{"formula": "tetragonal Cs3MgH5", "sg": "P4/mmm", "xc": "r2SCAN", "magnetization M [Bohr magnetons per atom]": 0.00}
{"formula": "orthorhombic ThNiSb", "sg": "Pnma", "xc": "r2SCAN", "magnetization M [Bohr magnetons per atom]": 0.00}
{"formula": "orthorhombic W3MoC4", "sg": "Imm2", "xc": "r2SCAN", "magnetization M [Bohr magnetons per atom]": 0.00}
{"formula": "Ni3As2Se2", "sg": "P-3m1", "xc": "r2SCAN", "magnetization M [Bohr magnetons per atom]": 0.00}
{"formula": "MgGeTeO6", "sg": "P-31c", "xc": "r2SCAN+rVV10", "magnetization M [Bohr magnetons per atom]": 0.00}
{"formula": "orthorhombic CaMgPd", "sg": "Pnma", "xc": "r2SCAN", "magnetization M [Bohr magnetons per atom]": 0.00}
{"formula": "tetragonal MgNbN2", "sg": "I4_1/amd", "xc": "r2SCAN", "magnetization M [Bohr magnetons per atom]": 0.00}
{"formula": "ZrGa2Al", "sg": "I4/mmm", "xc": "r2SCAN", "magnetization M [Bohr magnetons per atom]": 0.00}
{"formula": "monoclinic Ru2GaGe", "sg": "P2_1", "xc": "r2SCAN", "magnetization M [Bohr magnetons per atom]": 0.00}
{"formula": "gamma-lithium beryllium silicate", "xc": "r2SCAN", "magnetization M [Bohr magnetons per atom]": 0.00}
{"formula": "CsSiN2H", "sg": "Cmce", "xc": "r2SCAN+rVV10", "magnetization M [Bohr magnetons per atom]": 0.00}
{"formula": "orthorhombic Ni5Cu2", "sg": "Immm", "xc": "r2SCAN", "magnetization M [Bohr magnetons per atom]": 0.45}